formula, symmetry, case, method, remark, result, observed
GdNi2Ge2 (gadolinium nickel germanide), I4/mmm, -, r2SCAN, -, maximum on-site magnetic moment 7.12 μ_B; Js 0.00 T; absolute spin polarisation at the Fermi level 0.0 %; FM stabilisation energy against the most favourable competing order -8 meV per magnetic atom, -
Ba2ZnO2Cl2, I4/mmm, -, "the study of doping limits (r2SCAN, against HSE06's band edges)", -, p-type pinning energy relative to the VBM 0.32 eV; n-type doping limit below the conduction band minimum 1.12 eV, -
BiSbTe3, R3m, -, r2SCAN+rVV10, -, calculated minimum direct energy gap 0.49 eV, -
Li3Ba4SiP2, Pm, (001) surface, RPBE, -, non-dissociative N2 adsorption energy with the RPBE functional -0.32 eV, -
CrUO5(SO4), P21/c, -, r2SCAN+rVV10, -, calculated density 4.35 g cm⁻³; decomposition energy ΔEd (compound minus competing phases) 50 meV atom⁻¹; energy of cohesion 5.31 eV per atom, -
AcAl11GeO17N2, Cmc21, -, PBEsol, -, E_f -2.8 eV per atom, -
LiInF4, Pbcn, -, r2SCAN+rVV10, -, VB1–VB2 splitting at the VBM 0.04 eV; closest approach in energy of the next band to the lowest conduction band in the vicinity of the CBM 0.80 eV; minimum energy spacing between the highest and second-highest valence bands near the band edge 0.00 eV; magnitude of the exchange splitting of the conduction band edge 0.00 eV; splitting between the spin-up and spin-down valence band maxima 0.00 eV, -
Cs2SnF4 (cesium tin fluoride), I4mm, -, r2SCAN+rVV10, -, calculated density 4.53 g cm⁻³; decomposition energy ΔEd (compound minus competing phases) 73 meV atom⁻¹; energy of cohesion 3.96 eV per atom, -
orthorhombic Bi2Se3, -, -, r2SCAN, -, magnetic moment 0.0 μB/atom, -
TlAlSe2 (thallium aluminum selenide), I4/mcm, -, HSE06, -, calculated minimum direct energy gap 1.13 eV; calculated density 6.03 g cm⁻³; decomposition energy ΔEd (compound minus competing phases) 17 meV atom⁻¹, -
CaF2-type AuIn2, -, -, PBE, -, E_f -0.2 eV per atom, formation enthalpy = -18 kcal/mol (298.15 K)
"ruthenium (0001) with an overlayer of platinum (strain +1.5%, temperature 400 °C, pressure 100 Pa)", -, -, PBE, counted from water less hydrogen, energy of adsorbed oxygen 1.84 eV, -